[TPSSh] Mg2LaTaSe6 in No. 148: computed band gap = 1.2 eV
[PBEsol] Cs2TeO4 in No. 121: computed band gap = 3.1 eV
[HSE06] CsRbCaBrI3 in Imm2: computed band gap = 4.8 eV
[evGW0@r²SCAN] AlB2N3 in No. 156, -1% biaxial strain in the (11-20) plane: computed band gap = 4.8 eV
[HSE06] CuGa3P2Te2 in P-4m2, on the lattice of CuIn3P2Te2: computed band gap = 0.4 eV
[HSE03] AgInTe2 in No. 160: computed band gap = 0.0 eV; vs observed: AgInTe2 (I-42d): band gap 1.0 eV
[HSE06] In3Ga2AlAs6 in No. 21: computed band gap = 0.9 eV
[r²SCANh] TiPdSi in F-43m: computed band gap = 1.3 eV